DFT results

[rev-vdW-DF2] the reaction Al(N(CH3)2)Br* → Al(N(CH3)2)* + Br* on Al/Sc-terminated Al3Sc(111): transition-state Al–Br bond length for the bond being broken = 3.30 Å, magnitude of the imaginary frequency at the transition state in the rigid-slab approximation = 46 1/cm, net adsorbate charge at the transition state from Bader analysis = -0.60 e, E_ZPE(TS) − E_ZPE(IS) = -0.03 eV
[harmonic transition-state theory on RPBE//rev-vdW-DF2] F atom transfer from adsorbed SiCl₂F to the Si-terminated NiSi₂(111) surface, leaving SiCl₂*: 200 °C forward rate constant, log10(k/s⁻¹) = -0.2, 300 °C forward rate constant, log10(k/s⁻¹) = 2.0, 400 °C forward rate constant, log10(k/s⁻¹) = 3.6, 300 °C reverse rate constant per site at unit coverages, log10(k/s⁻¹) = 2.9
[ωB97M-V//ωB97X-D3(BJ)] gaseous ScCl2(NHMe2), name: dichloro(dimethylamine)scandium (remark: not checked against measurements; a ground state's spin is unsure; spin-contaminated): EA (adiabatic) = 0.26 eV
[transition-state theory on HSE06-D3(BJ)//r²SCAN+rVV10] a-Si₃N₄ with an areal density of 4.3 per nm² for NH₂ and 4.3 per nm² for NH, reaction N-H* + SiMe2(nOct)(NMe2) → N-SiMe2(nOct)* + HNMe2 (SiMe2(nOct)(NMe2) = (dimethylamino)dimethyl(octyl)silane), 2.33 nm² slab cell, gas phase at 10 Pa (remark: r2SCAN+rVV10 missed its lab check on sticking probabilities; its edge-sharing tetrahedra may be unusually reactive; one patch of a glass that a learned potential made; the slab has a lower form): log10(r_net / s⁻¹) per site at 150 °C, competing reactions neglected = -9.6, log10(r_net / s⁻¹) per site at 250 °C, competing reactions neglected = -8.8, log10(r_net / s⁻¹) per site at 350 °C, competing reactions neglected = -8.1, log10(r_net / s⁻¹) per site at 450 °C, competing reactions neglected = -7.7
[DFT (r2SCAN)] Ce-doped orthorhombic Pbcn Hf₀.₅Zr₀.₅O₂ with 6.25% of cation sites doped, Hf₁₅Zr₁₅Ce₂O₆₄ SQS supercell, one configuration, matched to the polar phase's (001) plane at 0% biaxial strain, own lowest-energy orientation (remark: not checked against measurements): shortest cell edge in the pseudocubic setting = 5.078 Å, intermediate pseudo-cubic cell parameter = 5.286 Å, long-axis lattice parameter of the pseudocubic cell = 5.644 Å
[RPA@PBEsol//r²SCAN+rVV10] HCl on the (0001) surface of θ-TaN with a full NH layer in the positions of the next N, undissociated, 1.12 molecules/nm² (remark: not checked against measurements; an idealized termination; at best metastable, as a reacted form is lower in r2SCAN+rVV10): energy of adsorption, negative when adsorption is favorable = -0.26 eV
[ωB97M-V//ωB97X-D3(BJ)] gas-phase ion-pair formation e⁻ + RhCp → Rh⁺ + Cp⁻ + e⁻ (remark: not checked against measurements; an atom's spin-orbit lowering may be too small): thermodynamic energy threshold E_thr at 0 K = 8.62 eV
[PBEsol on r²SCAN+rVV10 geometries] unsupported (100) nanosheet comprising 6 cationic layers of antipolar Pbca-Hf₀.₅Zr₀.₅O₂, indices defined for lattice constants 10.0, 5.2, 5.1 Å, hafnium and zirconium occupying alternate planes, double-sided adsorption with 3 H₂O per side in a 27 Å² cell (remark: not checked against measurements): excess energy over the bulk monoclinic (P21/c) polymorph and free H₂O molecules at 0 K = -109.6 meV per cation, polymorph energy of the bulk from which the slab was cut, measured from the monoclinic (P21/c) bulk = 40.9 meV per cation
[DFT (r2SCAN)] amorphous In-Ga oxide (In:Ga = 1:1), In atom (neighbours O at 2.07, 2.10, 2.10, 2.16 and 2.26 Å; nearest metal In at 3.17 Å; 5.02 Å from the defect) at an O vacancy (charge +1; the missing O was bonded to 1 In and 2 Ga; nearest metals In at 1.5 Å, Ga at 1.8 Å, Ga at 3.5 Å, Ga at 3.5 Å and In at 3.5 Å) (remark: a learned potential made the glass; this form is never the stable one in HSE06): s-projected atomic spin population (PAW sphere) = 0.002 electrons, p-projected spin density integrated over the atomic PAW sphere = 0.002 electrons, d-projected spin population within the atomic PAW sphere = 0.001 electrons
[HSE06 on r²SCAN geometries] GaSb (F-43m), antiphase boundary on (110), with 2×10²⁰ free electrons per cm³ (remark: not checked against measurements; the cell has little or no gap): fault energy per unit area = 209 mJ/m²
[transition-state theory on optB88-vdW//r²SCAN+rVV10] bare W(110) slab, tetrakis(ethylmethylamido)hafnium adsorbed on a full inhibitor layer of butanethiol (bound by BuSH → C4H9* + S* + ½ H2; 2.7 per nm²), 1.48 nm² slab cell, gas phase at 10 Pa (remark: not checked against measurements; its electronic state is in doubt; with estimated vibrations): log10 of the equilibrium site occupancy (fraction of sites) by the intact molecule at 250 °C, neglecting reactions = -4.4
[ωB97M-V/SMD//B3LYP-D4 with 12 explicit outer waters] [Ga(C₂F₃O₂)(H₂O)₅]²⁺ in aqueous solution, octahedral, singlet, ligand bound by 1 carboxyl O; ligand, in any protonation state: trifluoroacetate: net IAO charge on the outer-sphere waters = 0.79 e
[transition-state theory on r²SCAN+rVV10] amorphous Al₂O₃ film surface with an areal OH density of 7.2/nm², reaction O-H* + Mo(NtBu)2(NMe2)2 → O-Mo(NtBu)2(NMe2)* + HNMe2 (Mo(NtBu)2(NMe2)2 = bis(tert-butylimido)bis(dimethylamido)molybdenum) at a full inhibitor layer of bis(dimethylamino)dimethylsilane (bound by SiMe2(NMe2)2 + H* → SiC4H12N* + C2H7N; 1.8 per nm²), less one molecule per cell,, 1.11 nm² slab cell, gas phase at 10 Pa (remark: not checked against measurements; crowded by its periodic images; from a constrained structure, not a true saddle; one patch of a glass that a learned potential made; the slab has a lower form; the top may be a constrained point on the way into the layer; with estimated vibrations): log10(r_net / s⁻¹) per site at 150 °C, competing reactions neglected = 1.9, log10(r_net / s⁻¹) per site at 250 °C, competing reactions neglected = 0.8, log10(r_net / s⁻¹) per site at 350 °C, competing reactions neglected = 0.1
[HSE06 on r²SCAN geometries] amorphous oxide of In and Zn in the atomic ratio 2:1, O atom (neighbours Zn at 2.00 Å (which has 4 O), In at 2.08 Å (4 O), In at 2.17 Å (5 O), In at 2.31 Å (6 O); 2.79 Å from the defect) at an O vacancy (charge +1; the missing O was bonded to 3 In; nearest metals In at 1.9 Å, In at 2.1 Å, In at 2.2 Å, Zn at 3.5 Å and Zn at 3.6 Å) (remark: a learned potential made the glass; the structure isn't a minimum in HSE06; it may ionize in a larger cell; this form is never the stable one in HSE06): s-projected atomic spin population (PAW sphere) = 0.006 electrons, p-projected spin density integrated over the atomic PAW sphere = 0.044 electrons
[hybrid DFT (HSE06)] diamond cubic Si (Fd-3m), B on Si's site next to Zn on Si's site, in its lowest form at each charge: change in charged-state formation energy at EF = VBM, q = -1, hydrostatic ΔV/V = -1.5% = -76 meV, change in charged-state formation energy at EF = VBM, q = -1, hydrostatic ΔV/V = +1.5% = 63 meV, change in defect formation energy at -2% biaxial strain in the (001) plane, most favorable orientation, charge state -1, Fermi level at the VBM = -282 meV, change in defect formation energy at +2% biaxial strain in the (001) plane, most favorable orientation, charge state -1, Fermi level at the VBM = -101 meV, change in defect formation energy at -1% strain under uniaxial stress along [110] for charge state -1, most favorable orientation, Fermi level at the VBM = -132 meV, change in defect formation energy at +1% strain under uniaxial stress along [110] for charge state -1, most favorable orientation, Fermi level at the VBM = -30 meV
[HSE06-D3(BJ)//r²SCAN+rVV10] amorphous SiO₂ film surface with an areal OH density of 4.1/nm², reaction O-H* + MoO2Cl2 → O-MoO2Cl* + HCl at a full inhibitor layer of butanoic acid (bound by nPrCOOH + OH* → C4H7O2* + H2O; 3.4 per nm²), 1.45 nm² periodic slab model (remark: not checked against measurements; an unconfirmed saddle; one patch of a glass that a learned potential made; the slab has a lower form): ΔE‡ relative to the separated reactants = 0.87 eV, reaction barrier from the adsorbed state = 1.73 eV
[DFT (r2SCAN)] RuAl (CsCl prototype), Σ3 (112)[11̄0] symmetric tilt grain boundary, Co on Al site, energetically preferred site, 0.87 nm² of boundary area per solute atom (remark: the host has moments that may be an artifact): solute-to-nearest-Ru distance for the Co solute = 2.49 Å, solute-to-nearest-Al distance for the Co solute = 2.99 Å, Bader charge of solute Co = 0.24 e, on-site moment of the Co solute by Hirshfeld population analysis = 1.87 μ_B, Voronoi volume of the Co solute = 13.3 Å³
[r²SCAN+rVV10] 180° polarization domain wall on (101̄0) in wurtzite-structure Al₀.₇₉₆Sc₀.₂₀₄N, IDB* zigzag wall, one random alloy configuration, 216-site supercell: a-axis lattice parameter (single domain) = 3.198 Å, monodomain lattice parameter c = 4.999 Å
[hybrid DFT (HSE06)] near-interfacial nitrogen vacancy in the Si₃N₄/Si(111) system, within a-Si₃N₄, 3.6 Å beyond interface 2, first shell of 3 Si (remark: one site in one model; shallow levels aren't counted; includes a wider rearrangement of the stack; its rebonding leaves an atom further out short of a bond): stable charge state throughout the Si band gap = 1 e
[DD-r²SCAN] InGaZnO₄ (P2/m), Li_Zn-Fᵢ associate, cation-ordered cell, minimum-energy defect configuration for every charge state (remark: the supercell may bias an open shell's anisotropy; not checked against measurements): lowest diagonal component of the elastic dipole tensor in its principal axes, for charge state -1 and a Fermi level at the valence band edge (positive if it swells the crystal) = 1.9 eV, intermediate principal component of the defect elastic dipole in charge state -1, Fermi energy at the valence-band maximum, positive for a defect that expands the host = 12.2 eV, elastic dipole tensor, max. principal value (q = -1, EF at VBM, > 0 for expansion) = 14.4 eV
[r²SCAN+rVV10] MeSH adsorbed on bare Ir(111), undissociated, 0.98 molecules/nm²: shortest bond from adsorbate S to surface Ir = 2.31 Å, maximum change in S–H bond length upon adsorption = 0.011 Å, maximum change in C–H bond length upon adsorption = 0.003 Å, maximum change in S–C bond length upon adsorption = 0.002 Å
[hybrid DFT (HSE06)] polar orthorhombic (Pca21) HfO2 with La on 6.25% of the cation sites and F on 3.12% of the anion sites, stress-free, one quasi-random Hf30La2O62F2 cell (remark: not checked against measurements): arithmetic mean of the Voigt and Reuss bulk moduli = 202 GPa, G_VRH = 105 GPa
[PBE0-D3(BJ)] gaseous RuOF3: μD = 2.30 D, HOMO energy level = -8.81 eV, computed E_LUMO − E_HOMO = 3.73 eV, zero-point vibrational energy (ZPVE) = 24.0 kJ/mol, S° at 298 K = 344 J/(mol K)
[harmonic transition-state theory on RPBE//rev-vdW-DF2] the reaction SiF2I2* → SiFI2* + F* on Ni/Si-terminated NiSi(111) (remark: only an estimate, as no saddle converged; the reactant is unbound in this method, so this means little): 200 °C forward rate constant, log10(k/s⁻¹) = -0.1, 300 °C forward rate constant, log10(k/s⁻¹) = 2.2, 400 °C forward rate constant, log10(k/s⁻¹) = 3.7